With HSE06, we obtain for Cd on Ge's site in diamond-cubic Ge [Fd-3m] (at the measured lattice, charge 0, spin 1, about C3v symmetry, nucleus: Ge with 4 Ge at 2.44 to 2.45 Å, 3.93 Å from the atom with the most spin, mean of 3 alike) (remark: probably depends on the cell's size; sensitive to the k-mesh; the isotropic part lacks core polarization) a smallest-magnitude principal value of the ⁷³Ge hyperfine tensor of -0.27 MHz, an intermediate-magnitude principal value of the ⁷³Ge hyperfine tensor of -0.36 MHz and a principal component of A(⁷³Ge) with the largest absolute value of -2.56 MHz. Calculations on silicon-site mercury in zinc-blende SiGe (an ordered alloy, charge -1, spin 1/2, about Cs symmetry, nucleus: Ge with 3 Si at 2.36 to 2.39 Å and 1 Hg at 2.51 Å, 4.1 Å from the atom with the most spin, mean of 2 alike) with HSE06 (remark: sensitive to the k-mesh; the isotropic part lacks core polarization) yield a smallest-magnitude principal value of the ⁷³Ge hyperfine tensor of -1.08 MHz, an intermediate-magnitude principal value of the ⁷³Ge hyperfine tensor of -1.36 MHz and a principal component of A(⁷³Ge) with the largest absolute value of -7.73 MHz. With HSE06, we obtain for Y on Ge's site in alpha-quartz GeO2 [P3121] (charge +1, spin 1, about C1 symmetry, nucleus: Ge with 4 O at 1.73 to 1.78 Å, 1.78 Å from the atom with the most spin) (remark: a lower, rearranged state exists; the ground state is unsure; the isotropic part lacks core polarization) a smallest-magnitude principal value of the ⁷³Ge hyperfine tensor of 11.9 MHz, an intermediate-magnitude principal value of the ⁷³Ge hyperfine tensor of 12.4 MHz and a principal component of A(⁷³Ge) with the largest absolute value of 12.9 MHz.